r2SCAN+rVV10 predicts that AbC CaB-stacked SnSSe on SnSe2, with SnSSe ordered Se-Sn-S from the bottom (anion positions in capital letters, lowest plane first, strained to remove the lattice mismatch) (remark: not checked against measurements) has a stacking energy relative to AbC AbC of 79.71 meV per unit cell, an interlayer distance between facing atomic planes of 3.868 angstrom and an electrostatic potential step Δφ across the slab (vacuum above minus below) of -294.1 mV.
r2SCAN+rVV10 gives a bilayer of ZrSSe (S-Zr-Se from the bottom) on PtSe2 with its upper layer shifted 7/12 of the cell's long diagonal from AbC CaB stacking (sites lettered from the bottom, anions in capitals, strained to a common lattice, AbC AbC is at 1/3) (remark: not checked against measurements) a stacking energy relative to AbC AbC of 23.04 meV per unit cell, an interlayer distance between facing atomic planes of 3.162 angstrom and an electrostatic potential step Δφ across the slab (vacuum above minus below) of -103.1 mV.